First-principles data

HSE06 predicts that Cs2TaSbO6 [Imma] has a computed minimum direct band gap of 3.89 eV.
r²SCAN predicts that Li5ReO6 [C2/m] has an energy released on O2 uptake of 0.00 eV per molecule, an energy released on CO2 uptake of 1.38 eV per molecule, a first-step O2 uptake by mass of 0.0 % and a first-step CO2 uptake by mass of 27.8 %.
r2SCAN+rVV10 gives Rb2CdF4 [I4/mmm] a formation enthalpy of -2.80 eV per atom.
r²SCAN predicts that SrMnCu2As2 [P4/nmm] has a magnetic moment per atom of 0.00 Bohr magnetons per atom.